Simulation summary

When the aqueous equilibrium [Sn(H2O)5]²⁺ + C2H4O7P2⁴⁻ ⇌ [Sn(C2H4O7P2)(H2O)2]²⁻ + 3 H2O (ligand, in any protonation state: 1-hydroxyethane-1,1-diphosphonate) is calculated with PBE0-D3(BJ)/SMD//B3LYP-D4 with no outer waters (remark: the same calculation in ωB97M-V/SMD missed its lab check; the method's mean absolute error on like measurements is 8.8 log units), the log stability constant (log₁₀ K) at 25 °C is 42.6.

When the aqueous equilibrium [Ba(H2O)9]²⁺ + C6H5O7³⁻ ⇌ [Ba(C6H5O7)(H2O)5]⁻ + 4 H2O (ligand, in any protonation state: citrate) is calculated with r2SCAN-D4/SMD//B3LYP-D4 with 12 explicit outer waters (remark: the same calculation in ωB97M-V/SMD missed its lab check; the method's mean absolute error on like measurements is 1.9 log units), the log stability constant (log₁₀ K) at 25 °C is 4.3.

When the substitution of NH2OH for H2O in aqueous [Ru(H2O)6]²⁺ to form [Ru(NH2OH)(H2O)5]²⁺ (ligand, in any protonation state: hydroxylamine) is calculated with PBE0-D3(BJ)/SMD//B3LYP-D4 with no outer waters (remark: the same calculation in ωB97M-V/SMD missed its lab check; the method's mean absolute error on like measurements is 8.8 log units), the log stability constant (log₁₀ K) at 25 °C is 11.1.

When the formation of the neutral aqueous complex [VF3(H2O)3] from [VF2(H2O)4]⁺ and F⁻ with release of H2O is calculated with ωB97M-V/SMD//B3LYP-D4 with 12 explicit outer waters (remark: this method missed its lab check; the method's mean absolute error on like measurements is 1.8 log units), the log stability constant (log₁₀ K) at 25 °C is 0.9 and the ΔrG⦵(25 °C) is -5.2 kJ/mol.